Simulation summary

## rhombohedral BaSr2Si6 (space group R-3)
PET-OMAD-S (machine-learned potential) results
compression modulus: 54 GPa